Crystal & Space group & Case & Theory & Remark & Electron affinity [eV] \\
\hline
Mg2Cr2O7 & - & (110) film, about 15 Å thick (on the ordered crystal's own axes), with Se for the outermost O & r2SCAN & - & 5.54 \\
Zn2ZrF8 & C2/m & (100) surface, 9.4 Å film & vdW-DF3-opt2 & - & 3.84 \\
ordered Ge$_{0.2}$Si$_{0.8}$(001) slab & I4$_1$/amd & 20.5 Å slab, dangling bonds saturated with H & LAK & - & 3.71 \\
MnCaF$_6$(010) slab & C2/m & d$_{slab}$ = 11.4 Å & PBEsol & - & 6.24 \\
LaCaAsSe(11-20) slab & R3m & d$_{slab}$ = 8.6 Å & HISS & - & 2.70 \\
Bi$_2$Se$_2$Te & R3m & two-dimensional structure, number of layers: 1 & HISS & doubtful & 4.42 \\
HfZnN$_2$(110) slab & I-42d & d$_{slab}$ = 8.3 Å & EV93 & - & 2.41 \\
lapieite (NiCuSbS$_3$) & - & (010)-oriented surface, d$_{slab}$ = 7.4 Å & vdW-DF2 & - & 5.46 \\
Sr2CdPAs & Cmc21 & (110) surface, 12.6 Å film & HSE06 & - & 1.96 \\
Mo$_2$WS$_5$Te & Cm & two-dimensional structure, number of layers: 1 & r2SCAN & doubtful & 3.69 \\
SnRhZrLi(110) slab & F-43m & d$_{slab}$ = 4.5 Å & r²SCAN+rVV10 & - & 2.91 \\
BiTaO4 & Cm & (010) surface, 5.9 Å film & r2SCAN & - & 2.34 \\
SrMoO4 & P21/c & (001) surface, 7.0 Å film & r2SCAN & - & 3.22 \\
CaCuSb & P63/mmc & (11-20) surface, 8.8 Å film & HSE06 & doubtful: this k-mesh is coarse for a metal & 2.86 \\
LuNaSe$_2$(11-20) slab & R-3m & d$_{slab}$ = 4.0 Å & HSE06 & - & 2.74 \\
GaNbO4 & Pnc2 & (010) surface, 9.3 Å film & PBEsol & - & 5.61 \\
Sc$_2$Se$_3$ & R-3m & two-dimensional structure, number of layers: 2 & TASK & - & 4.55 \\
At2Br & C2 & sheet, 1 layer & HSE06+D3(BJ) & - & 4.62 \\
ScBr$_2$I & C2/m & two-dimensional structure, number of layers: 2 & r²SCAN+D3(BJ) & - & 4.15 \\
MnMg$_2$Cl$_6$ & - & two-dimensional structure & LDA & - & 4.91 \\
ScInSe2 & R-3m & (11-20) surface, 3.9 Å film & HSE06 & - & 3.26 \\
VMnRbCl$_6$(11-20) slab & P312 & d$_{slab}$ = 6.3 Å & r2SCAN & - & 5.13 \\
CdSiSb$_2$(110) slab & I-42d & d$_{slab}$ = 6.7 Å & WC & - & 4.56 \\
BiZnFr(11-20) slab & P-6m2 & d$_{slab}$ = 4.7 Å & r2SCAN & - & 1.93 \\